Compound	Symmetry	Case	Theory	Result
Ti4GaGe3Sb3Te	#6	-	r2SCAN	modulus of elasticity in shear 68 GPa; elastic modulus 165 GPa
ZnIn2GeN4	#81	-	HSE06	calculated direct band gap 1.13 eV; calculated E_gap with SO coupling 1.13 eV
Ga16TeO24F6	P-3	-	r²SCAN+rVV10	formation enthalpy -2.15 eV/atom
KLiSn2O2F6	#62	-	HSE06	calculated bandgap energy 4.86 eV
CuPS	#33	-	HSE06	calculated direct band gap 1.64 eV
NiPdSb2	#164	-	r²SCAN+rVV10	formation enthalpy -0.34 eV/atom
KNa5(C2O4)3	P-1	(100) surface	r²SCAN+rVV10	surface energy per unit area 0.39 J m-2
In2AlN3	#36	-	r2SCAN	formation enthalpy -0.60 eV/atom